Calculated properties

With r2SCAN, we obtain for orthorhombic BaNi2In5 (Immm) a real part ε1 of the complex permittivity for 633 nm light of -3.8 and an ε″(633 nm) of 15.
With HSE06, we obtain for orthorhombic Rb2HfH6 (Ama2) a computed E_gap of 4.05 eV.
With r2SCAN, we obtain for Fe3Pt12Cu (P4/mmm) a Cu magnetic moment of -0.04 μB.
Calculations on orthorhombic Fe2Rh2Pt5 (Fmmm) with r²SCAN with spin–orbit coupling yield a magnetocrystalline anisotropy constant of 2.35 MJ/m³, a magnetic anisotropy ΔE of 0.95 meV per magnetic atom, an anisotropy field of 6.8 T, a magnetic hardness parameter √(K/(μ₀M_s²)) of 1.97, a BH_max limit of 152 kJ/m³ and a magnetization due to electron spin of 0.87 T.
With r²SCAN+rVV10, we obtain for trigonal CsAgHfCl6 (P-31c) a computed E_gap of 3.27 eV.
Calculations on hexagonal Mg14ZrAl (P-6m2) with r2SCAN yield a dNN(Mg–Al) of 3.06 Å, a dNN(Mg–Mg) of 3.07 Å and a dNN(Mg–Zr) of 3.13 Å.
With r²SCAN+rVV10, we obtain for monoclinic C8H12O2S (P21) an electron density-of-states effective mass of 5.7 m_0, a conduction-band effective DOS at 300 K of 3.4e+20 cm⁻³, an energy separation between the two lowest conduction bands of 0.03 eV, a hole effective mass of 32 m_0, a density of states effective mass of holes of 20 m_0 and a valence-band effective DOS at 300 K of 2.2e+21 cm⁻³.
Calculations on FePt2Ag (P4/mmm) with r2SCAN yield a computed E_gap of 0.00 eV.
With r²SCAN+rVV10, we obtain for rhombohedral CsRb2LaI6 (R3) a normalized first moment of the occupied La 4f projected density of states about the VBM of -0.39 eV, a 5p-projected electron count per I site in the occupied bands of 5.6 and a normalized first moment of the occupied I 5p projected density of states about the VBM of -0.68 eV.
Calculations on monoclinic Sc2Fe2In (C2/m) with r2SCAN yield a CIELAB lightness L* of 76, an a* value of 1, a b* value of 3 and a CIELAB chroma C* of 3.
With r2SCAN, we obtain for monoclinic Ac2(CN2)Se2 (C2/m) a dNN(C–N) of 1.23 Å, a dNN(Ac–N) of 2.78 Å and a dNN(Ac–Se) of 3.09 Å.
With r²SCAN shifted to the HSE06 gap, we obtain for monoclinic UNpO5 (C2/c) a long-wavelength limit of the optical refractive index n∞ of 2.08, a high-frequency dielectric constant of 4.32, an index of refraction at 589 nm of 2.17, an optical anisotropy Δn in the long-wavelength limit of 0.109, a Δn(589 nm) of 0.132 and a direct-transition absorption onset at α = 1 × 10⁴ cm⁻¹ of 2.57 eV.
With r2SCAN, we obtain for monoclinic Ti3Ta2C4 (C2/m) an average QTAIM charge of Ti of 1.69 e, an average QTAIM charge of Ta of 1.37 e and an average QTAIM charge of C of -1.95 e.
With r2SCAN, we obtain for Y2Rh6BC (Fm-3m) a real part ε1 of the complex permittivity for 633 nm light of 11 and an ε″(633 nm) of 25.
Calculations on FrTl5F6 (C2/m) with r2SCAN yield an energy above the convex hull of 48 meV per atom, a D_calc of 8.09 g/cm³ and a ΔHf (incl. SOC) of -1.909 eV/atom.
With r2SCAN, we obtain for orthorhombic PuTcB4 (Pbam) a dNN(B–B) of 1.73 Å, a dNN(Tc–B) of 2.30 Å and a dNN(Pu–B) of 2.67 Å.
With r²SCAN+rVV10, we obtain for monoclinic K3CeBi2Se6 (C2/m) an absolute local spin moment on Ce including SOC of 1.01 μB and a total spin magnetic moment with spin-orbit coupling of 0.99 μB per formula unit.
Calculations on triclinic C20H14CdO10 (P-1) with r²SCAN+rVV10 yield an electron band mass of 9.80 m_0.
Calculations on hexagonal RbKTe2 (P-62m) with r²SCAN+rVV10 yield an effective mass of holes in the a–b plane of 2.5 m_0 and a hole effective mass along the c axis of 0.71 m_0.
Calculations on orthorhombic Sr2PdPtAl4 (Amm2) with r2SCAN yield a worst-axis ρ0λ of 22.4 ×10⁻¹⁶ Ω m².
With r²SCAN shifted to the HSE06 gap, we obtain for CaMg2(PO4)2 (P-3) a long-wavelength limit of the optical refractive index n∞ of 1.54, a high-frequency dielectric constant of 2.38, an index of refraction at 589 nm of 1.55, an optical anisotropy Δn in the long-wavelength limit of 0.001, a Δn(589 nm) of 0.001 and an Abbe number (νd) of 78.
Calculations on CrSi2 (I4/mmm) with r2SCAN yield a 3d-projected local density of states at the Fermi level per eV per chromium atom of 0.13 and a 3p-projected local density of states at the Fermi level per eV per silicon atom of 0.016.
Calculations on Ti2PbC MAX phase with r2SCAN yield a real part ε1 of the complex permittivity for 633 nm light of 1.8 and an ε″(633 nm) of 17.
Calculations on monoclinic LiCu2BP2O8(OH)2 (C2/c) with r2SCAN yield an energy above the convex hull of 8 meV per atom, a cohesive energy of 4.96 eV/atom and a D_calc of 3.52 g/cm³. In experiments on LiCu2BP2O8(OH)2 (monoclinic), the density is 3.528 g/cm³ (single crystal, X-ray density).